- LiGaSnSe4 (Aem2): DFT-r2SCAN volume 26.6 Å³ per atom
- Si2H2Cl4 (P21/c): PBE0-1/3 calculated band gap 7.22 eV
- Fe2PtCo2NiGa2 (P-4m2): vdW-DF-cx calculated band gap 0.00 eV
- Zr4MoC4 (I4/m): WC (remark: doubtful: it includes the strain energy of another functional's geometry) formation energy -0.75 eV per atom
- 4H hexagonal Ag, -3% uniaxial strain parallel to [0001]: DFT-PBEsol density of states within about 0.2 eV of the Fermi level 0.271 states/eV per atom, mean Fermi velocity 13.54 10⁵ m/s
- CaTiO3 (Amm2): AM05 hole mass (harmonic mean over directions) 1.253 m_e
- AuSbS2 (Pnma): DFT (LDA) (remark: doubtful: it includes the strain energy of another functional's geometry) formation energy -0.13 eV per atom
- K2CdGeTe4 (I-42m): DFT-HSE06 density 4.666 g/cm³, mean distance to the nearest neighbour 2.895 Å, lattice constant a 8.690 Å, lattice constant c 7.292 Å, mean distance from the K site to its 10 nearest neighbours 3.707 Å
- Nb3As2 (P4/m): DFT-r2SCAN volume 17.2 Å³ per atom
- Mo2FeB2 (P4/mbm), +1.6% (110) biaxial strain: DFT-r2SCAN density of states within about 0.2 eV of the Fermi level 0.478 states/eV per atom, spin polarisation near the Fermi level 10.47 %, largest spin moment on one atom 2.295 μB, energy relative to the unstrained cell 9.692 meV/atom, mean in-plane stress, positive in tension 9.031 GPa
- SrW2O6 (P-31m): WC (remark: doubtful: it includes the strain energy of another functional's geometry) formation energy -2.29 eV per atom
- Nb6MoRu (Fmmm): DFT-PBEsol volume 16.6 Å³ per atom
- Ca3SnNb2O9 (P-3m1): sX-LDA calculated band gap 0.00 eV
- YI3, ultrathin sheet: HISS ionization energy 6.69 eV
- Mn3Al5 (Cmmm): optB88-vdW calculated band gap 0.00 eV
- SmPt2Zn2 (P4/mmm), +1.6% biaxial strain in the (110) plane, other dimensions held: DFT-PBEsol spin polarisation near the Fermi level 84.67 %, mean in-plane stress, positive in tension 4.094 GPa
- WMn2 (Fd-3m): MS2 formation energy 0.03 eV per atom
- AuIn (P21/m): DFT-HSE06 density of states within about 0.2 eV of the Fermi level 0.250 states/eV per atom, mean Fermi velocity 12.47 10⁵ m/s
- RbBrF (I4/mmm): SevenNet-l3i5 (machine-learned potential) bulk modulus 18 GPa
- Sc3VRu4 (R-3m), +1.5% (0001) biaxial strain: DFT-r2SCAN density of states within about 0.2 eV of the Fermi level 0.541 states/eV per atom, energy relative to the unstrained cell 5.436 meV/atom, mean in-plane stress, positive in tension 3.827 GPa
- Ti3Fe4Ga (P4/mmm), +4.5% (001) biaxial strain: DFT-r2SCAN (remark: doubtful: two programs disagree under PBEsol) refractive index at 589 nm 4.799, extinction coefficient at 589 nm 3.330, extinction coefficient at 193 nm 2.083
- Fe4IrPdGe2 (P-4m2): mBEEF density of states within about 0.2 eV of the Fermi level 0.413 states/eV per atom, spin polarisation near the Fermi level -0.47 %, largest spin moment on one atom 2.873 μB
- AuCuIn2Si4 (P3m1): PET-MAD-S 1.6 (machine-learned potential) elastic constant C11 101.7 GPa, elastic constant C12 71.93 GPa, elastic constant C13 65.46 GPa, elastic constant C33 115.4 GPa, elastic constant C44 0.60 GPa
- InGa4Al2As7 (R3m), constrained to the InGa4Al2P7 lattice: DFT-PBEsol (remark: doubtful) electron effective mass 0.33 electron masses